First-principles data

| Formula | Space group | Functional | Result |
|---|---|---|---|
| PaOTeBr | R3m | r²SCAN+rVV10 shifted to the HSE06 gap | n⊥c (λ = 589 nm) 3.26; refractive index at 589 nm for light polarized along c 3.76 |
| Y2NpPuO8 | P-1 | r²SCAN+U | absolute value of the spin moment μS at the Np site (SOC included) 1.71 μ_B; absolute value of the spin moment μS at the Pu site (SOC included) 2.75 μ_B; total spin magnetic moment with spin-orbit coupling 4.77 μB per formula unit |
| sternbergite (AgFe2S3) | - | HSE06 | calculated bandgap 2.21 eV |
| Ba3Zn5 | P63/mmc, hexagonal | r2SCAN | mean Bader effective charge QB of Ba 1.06 e; mean Bader effective charge QB of Zn -0.63 e |
| Nd4O4Se3 | Amm2 | r2SCAN | compression modulus 88 GPa |
| NaCaYCl6 | P-31c, trigonal | r²SCAN+rVV10 | mh* (ab plane) 7.8 m_e; mh* along c 1.1 m_e |
| Sc2HfGa6 | P6/mmm, hexagonal | r2SCAN | free-carrier plasma energy without interband screening 4.73 eV; lowest bare plasma energy over all polarisations 3.75 eV; lowest plasmon energy 15.52 eV; solar absorptivity of the opaque material 42 %; light transmittance τv of a 10 nm layer 20 %; energy width ΔE of the hyperbolic window 0.00 eV |
| K3Np2PuSe6 | C2/m, monoclinic | r²SCAN+rVV10 | m*_DOS (electrons) 8.0 m_e; effective DOS Nc (T = 300 K) 5.7e+20 cm⁻³; splitting between the lowest CB and the next like-spin CB 0.05 eV; separation between the spin-up and spin-down conduction band minima 0.85 eV; hole eff. mass 1.8 m_e; density of states effective mass of holes 5.1 m_e |